DFT results

Task: estimate the r2SCAN result for Ti8InSb2 in C2/m.
Answer: number of electrons in occupied 3d states per Ti atom 3.0, mean energy of the filled titanium 3d states measured from the Fermi level -1.32 eV, number of electrons in occupied 5s states per In atom 1.2, mean energy of the filled indium 5s states measured from the Fermi level -6.35 eV, number of electrons in occupied 5p states per In atom 2.8 and mean energy of the filled indium 5p states measured from the Fermi level -2.44 eV

Q: What does r2SCAN give for SrNiAgGe2 in I-4m2?
A: The number of electrons in occupied 3d states per Ni atom is 8.9, the mean energy of the filled nickel 3d states measured from the Fermi level is -1.49 eV, the number of electrons in occupied 4d states per Ag atom is 9.7, the mean energy of the filled silver 4d states measured from the Fermi level is -5.59 eV, the number of electrons in occupied 4s states per Ge atom is 1.6 and the mean energy of the filled germanium 4s states measured from the Fermi level is -8.73 eV.

Task: estimate the r2SCAN result for Li3AuGa2 in I41/amd.
Answer: number of electrons in occupied 5d states per Au atom 9.6, mean energy of the filled gold 5d states measured from the Fermi level -4.98 eV, number of electrons in occupied 4s states per Ga atom 1.3, mean energy of the filled gallium 4s states measured from the Fermi level -6.44 eV, number of electrons in occupied 4p states per Ga atom 2.7 and mean energy of the filled gallium 4p states measured from the Fermi level -2.71 eV

Task: estimate the r2SCAN+rVV10 result for K2PtAs2Se6 in P-3.
Answer: number of electrons in occupied 4p states per As atom 2.9, number of electrons in occupied 4p states per Se atom 4.5 and Se 4p-band center vs. VBM (occupied states) -2.72 eV

Task: estimate the r2SCAN result for Ni8Ir2Ge in C2/m.
Answer: number of electrons in occupied 4p states per Ge atom 3.2 and mean energy of the filled germanium 4p states measured from the Fermi level -4.92 eV

Q: What does r2SCAN give for YRh4In3 in P4/mmm?
A: The number of electrons in occupied 4d states per Y atom is 2.1, the mean energy of the filled yttrium 4d states measured from the Fermi level is -3.07 eV, the number of electrons in occupied 4d states per Rh atom is 8.5, the mean energy of the filled rhodium 4d states measured from the Fermi level is -2.49 eV, the number of electrons in occupied 5s states per In atom is 1.0 and the mean energy of the filled indium 5s states measured from the Fermi level is -6.77 eV.

Q: What does r2SCAN give for CaMgPt2Al2 in P-3m1?
A: The number of electrons in occupied 5d states per Pt atom is 9.2, the mean energy of the filled platinum 5d states measured from the Fermi level is -3.69 eV, the number of electrons in occupied 3p states per Al atom is 2.5 and the mean energy of the filled aluminum 3p states measured from the Fermi level is -3.24 eV.

Task: estimate the r2SCAN+U result for Fr2TlVF6 in R-3m.
Answer: number of electrons in occupied 6s states per Tl atom 1.9, Tl 6s-band center vs. VBM (occupied states) -3.87 eV, number of electrons in occupied 6p states per Tl atom 0.5, Tl 6p-band center vs. VBM (occupied states) -5.83 eV, number of electrons in occupied 3d states per V atom 2.9 and V 3d-band center vs. VBM (occupied states) -2.24 eV

Q: What does r2SCAN give for NbFeRuSn in F-43m?
A: The number of electrons in occupied 5s states per Sn atom is 1.2, the mean energy of the filled tin 5s states measured from the Fermi level is -9.02 eV, the number of electrons in occupied 5p states per Sn atom is 2.9 and the mean energy of the filled tin 5p states measured from the Fermi level is -4.18 eV.

Q: What does r2SCAN+U give for MgFeGeO4 in Imma?
A: The number of electrons in occupied 3d states per Fe atom is 6.2, the Fe 3d-band center vs. VBM (occupied states) is -3.38 eV, the number of electrons in occupied 4s states per Ge atom is 0.6, the Ge 4s-band center vs. VBM (occupied states) is -9.00 eV, the number of electrons in occupied 4p states per Ge atom is 1.0 and the Ge 4p-band center vs. VBM (occupied states) is -5.99 eV.

Q: What does r2SCAN give for CeRh6Ge4 in P-6m2?
A: The number of electrons in occupied 4s states per Ge atom is 1.3, the mean energy of the filled germanium 4s states measured from the Fermi level is -9.43 eV, the number of electrons in occupied 4p states per Ge atom is 2.6 and the mean energy of the filled germanium 4p states measured from the Fermi level is -4.08 eV.

Q: What does r2SCAN give for NbNiAl in Amm2?
A: The number of electrons in occupied 4d states per Nb atom is 4.3, the mean energy of the filled niobium 4d states measured from the Fermi level is -2.01 eV, the number of electrons in occupied 3d states per Ni atom is 8.8, the mean energy of the filled nickel 3d states measured from the Fermi level is -2.32 eV, the number of electrons in occupied 3p states per Al atom is 2.4 and the mean energy of the filled aluminum 3p states measured from the Fermi level is -3.45 eV.

Task: estimate the r2SCAN result for TaMnRuSn in F-43m.
Answer: number of electrons in occupied 5d states per Ta atom 3.9, Ta 5d-band center vs. VBM (occupied states) -3.39 eV, number of electrons in occupied 3d states per Mn atom 6.1, Mn 3d-band center vs. VBM (occupied states) -1.62 eV, number of electrons in occupied 4d states per Ru atom 7.5 and Ru 4d-band center vs. VBM (occupied states) -3.30 eV

Task: estimate the r2SCAN+U result for Ni2CoTeO6 in R3.
Answer: number of electrons in occupied 5p states per Te atom 1.2, Te 5p-band center vs. VBM (occupied states) -6.18 eV, number of electrons in occupied 2p states per O atom 5.1 and O 2p-band center vs. VBM (occupied states) -3.39 eV

Q: What does r2SCAN give for Nb3Mo2Ru in P4/mmm?
A: The number of electrons in occupied 4d states per Nb atom is 4.1, the mean energy of the filled niobium 4d states measured from the Fermi level is -2.54 eV, the number of electrons in occupied 4d states per Mo atom is 5.3, the mean energy of the filled molybdenum 4d states measured from the Fermi level is -2.17 eV, the number of electrons in occupied 4d states per Ru atom is 7.3 and the mean energy of the filled ruthenium 4d states measured from the Fermi level is -3.05 eV.

Task: estimate the r2SCAN+U result for SrCoCmO4 in I4mm.
Answer: number of electrons in occupied 2p states per O atom 5.0 and O 2p-band center vs. VBM (occupied states) -2.51 eV

Q: What does r2SCAN+rVV10 give for cadmoselite (CdSe)?
A: The number of electrons in occupied 4d states per Cd atom is 10, the Cd 4d-band center vs. VBM (occupied states) is -7.85 eV, the number of electrons in occupied 4p states per Se atom is 5.2 and the Se 4p-band center vs. VBM (occupied states) is -1.99 eV.

Task: estimate the r2SCAN result for Ba2ZnSi3 in Fmmm.
Answer: number of electrons in occupied 5p states per Ba atom 6.0, mean energy of the filled barium 5p states measured from the Fermi level -13.82 eV, number of electrons in occupied 3d states per Zn atom 10, mean energy of the filled zinc 3d states measured from the Fermi level -7.84 eV, number of electrons in occupied 3p states per Si atom 3.6 and mean energy of the filled silicon 3p states measured from the Fermi level -3.03 eV

Q: What does r2SCAN give for YRuIrGa2 in I-4m2?
A: The number of electrons in occupied 4s states per Ga atom is 1.1, the mean energy of the filled gallium 4s states measured from the Fermi level is -7.13 eV, the number of electrons in occupied 4p states per Ga atom is 2.3 and the mean energy of the filled gallium 4p states measured from the Fermi level is -3.07 eV.

Q: What does r2SCAN give for Cr2P3 in C2/m?
A: The number of electrons in occupied 3d states per Cr atom is 5.1, the mean energy of the filled chromium 3d states measured from the Fermi level is -2.33 eV, the number of electrons in occupied 3p states per P atom is 3.5 and the mean energy of the filled phosphorus 3p states measured from the Fermi level is -3.49 eV.

Task: estimate the r2SCAN+rVV10 result for Ca2Bi in P4/nmm.
Answer: number of electrons in occupied 6s states per Bi atom 1.8, mean energy of the filled bismuth 6s states measured from the Fermi level -11.20 eV, number of electrons in occupied 6p states per Bi atom 4.9 and mean energy of the filled bismuth 6p states measured from the Fermi level -2.70 eV

Task: estimate the r2SCAN result for Ca3Rh2(SeO3)6 in R-3c.
Answer: number of electrons in occupied 4d states per Rh atom 7.3, Rh 4d-band center vs. VBM (occupied states) -2.05 eV, number of electrons in occupied 4p states per Se atom 2.1, Se 4p-band center vs. VBM (occupied states) -5.77 eV, number of electrons in occupied 2p states per O atom 4.9 and O 2p-band center vs. VBM (occupied states) -3.79 eV

Task: estimate the r2SCAN result for ScFeNiP2 in I-4m2.
Answer: number of electrons in occupied 3d states per Sc atom 2.0, mean energy of the filled scandium 3d states measured from the Fermi level -2.81 eV, number of electrons in occupied 3d states per Fe atom 7.1, mean energy of the filled iron 3d states measured from the Fermi level -2.29 eV, number of electrons in occupied 3d states per Ni atom 8.9 and mean energy of the filled nickel 3d states measured from the Fermi level -2.93 eV

Q: What does r2SCAN+U give for Na2Ni3O5 in P-1?
A: The number of electrons in occupied 3d states per Ni atom is 8.1, the Ni 3d-band center vs. VBM (occupied states) is -3.17 eV, the number of electrons in occupied 2p states per O atom is 5.1 and the O 2p-band center vs. VBM (occupied states) is -3.07 eV.

Q: What does r2SCAN give for Ag3Zn3Ga2 in C2/m?
A: The number of electrons in occupied 4d states per Ag atom is 9.8, the mean energy of the filled silver 4d states measured from the Fermi level is -5.46 eV, the number of electrons in occupied 3d states per Zn atom is 10, the mean energy of the filled zinc 3d states measured from the Fermi level is -7.85 eV, the number of electrons in occupied 4s states per Ga atom is 1.3 and the mean energy of the filled gallium 4s states measured from the Fermi level is -6.08 eV.

Q: What does r2SCAN+rVV10 give for Na2NpTe3 in C2/m?
A: The number of electrons in occupied 6d states per Np atom is 2.3, the number of electrons in occupied 5f states per Np atom is 4.0, the Np 5f-band center vs. VBM (occupied states) is -0.77 eV, the number of electrons in occupied 5s states per Te atom is 1.7, the Te 5s-band center vs. VBM (occupied states) is -9.74 eV and the number of electrons in occupied 5p states per Te atom is 4.7.

Task: estimate the r2SCAN result for Y2RhAgAl4 in Amm2.
Answer: number of electrons in occupied 4d states per Y atom 2.1, mean energy of the filled yttrium 4d states measured from the Fermi level -2.18 eV, number of electrons in occupied 4d states per Rh atom 8.5, mean energy of the filled rhodium 4d states measured from the Fermi level -2.68 eV, number of electrons in occupied 4d states per Ag atom 9.6 and mean energy of the filled silver 4d states measured from the Fermi level -6.04 eV

Task: estimate the r2SCAN result for GdY2Rh2PdTl3 in Amm2.
Answer: number of electrons in occupied 4d states per Rh atom 8.5, mean energy of the filled rhodium 4d states measured from the Fermi level -2.11 eV, number of electrons in occupied 4d states per Pd atom 9.2, mean energy of the filled palladium 4d states measured from the Fermi level -3.16 eV, number of electrons in occupied 6s states per Tl atom 1.3 and mean energy of the filled thallium 6s states measured from the Fermi level -7.15 eV

Q: What does r2SCAN give for LaPtCuSi2 in I-4m2?
A: The number of electrons in occupied 3d states per Cu atom is 9.7, the mean energy of the filled copper 3d states measured from the Fermi level is -3.38 eV, the number of electrons in occupied 3p states per Si atom is 3.0 and the mean energy of the filled silicon 3p states measured from the Fermi level is -3.55 eV.

Task: estimate the r2SCAN result for CsInSiO4 in Imm2.
Answer: number of electrons in occupied 5p states per Cs atom 5.9, Cs 5p-band center vs. VBM (occupied states) -6.40 eV, number of electrons in occupied 5s states per In atom 0.5, In 5s-band center vs. VBM (occupied states) -4.75 eV, number of electrons in occupied 5p states per In atom 0.8 and In 5p-band center vs. VBM (occupied states) -3.01 eV

Task: estimate the r2SCAN result for Hf2MoO4(PO4)2 in Pbcn.
Answer: number of electrons in occupied 5d states per Hf atom 1.7, Hf 5d-band center vs. VBM (occupied states) -3.66 eV, number of electrons in occupied 4d states per Mo atom 3.4, Mo 4d-band center vs. VBM (occupied states) -4.18 eV, number of electrons in occupied 3p states per P atom 1.0 and P 3p-band center vs. VBM (occupied states) -4.93 eV

Q: What does r2SCAN give for Cu8Au2Ga in P-1?
A: The number of electrons in occupied 4p states per Ga atom is 2.9 and the mean energy of the filled gallium 4p states measured from the Fermi level is -4.13 eV.